Computed values

r2SCAN gives Ba3La2Sb4 (barium lanthanum antimonide) (P-1, triclinic) a density of 5.66 g/cm³, an E_compound − E_competing phases of 31 meV atom⁻¹ and a cohesive energy of 4.08 eV atom⁻¹.
r2SCAN gives intermetallic CoNi3Pt2 (P4/mmm, tetragonal) a magnetization M of 0.85 μ_B/atom.
r2SCAN predicts that GaAlO3 (gallium aluminum oxide) (P63/mmc, hexagonal) has a density of 5.06 g/cm³ and a cohesive energy of 5.64 eV atom⁻¹.
r2SCAN predicts that intermetallic Fe5Al (Cmmm, orthorhombic) has a maximum magnetic moment on an individual atom of 2.72 μB, a Js of 2.03 T, an absolute DOS spin polarization at EF of 48 % and an energy of the lowest non-ferromagnetic order relative to the ferromagnetic state of 117 meV per magnetic atom.
r2SCAN+U gives Cu2VO3 (copper vanadium oxide) (C2/m, monoclinic) a maximum magnetic moment on an individual atom of 1.22 μB, a Js of 0.17 T and an absolute DOS spin polarization at EF of 100 %.
r2SCAN gives Nd3Co11B4 (P6/mmm) a density of 8.48 g/cm³, an E_compound − E_competing phases of 73 meV atom⁻¹ and a density of states at the Fermi energy of 0.71 per eV per atom.
HSE06 gives Ra2PbMoO6 (radium lead molybdenum oxide) (C2/m, monoclinic) an average volume per atom of 16.5 Å^3/atom.
diffusion Monte Carlo on cohesion (with LDA's fixed nodes) gives B1 strontium selenide a cohesive energy E_coh from diffusion quantum Monte Carlo of 4.53 eV atom⁻¹. Experimentally, it has a cohesive energy of 776 kJ/mol (heats of formation).
r2SCAN+U predicts that CaCuF4 (calcium copper fluoride) (I4/mcm, tetragonal) has a maximum magnetic moment on an individual atom of 0.79 μB, a Js of 0.00 T and an energy of the lowest non-ferromagnetic order relative to the ferromagnetic state of -1 meV per magnetic atom.
r2SCAN predicts that intermetallic Fe3Rh4Sn (Im-3m, cubic) has an average volume per atom of 14.1 Å^3/atom.
r2SCAN+rVV10 predicts that TiWO5 (titanium tungsten oxide) (P-1, triclinic) has an average volume per atom of 11.2 Å^3/atom.
r2SCAN predicts that Zn3GaN3 (P21/c) has a density of 6.28 g/cm³, an E_compound − E_competing phases of 40 meV atom⁻¹ and a cohesive energy of 3.26 eV atom⁻¹.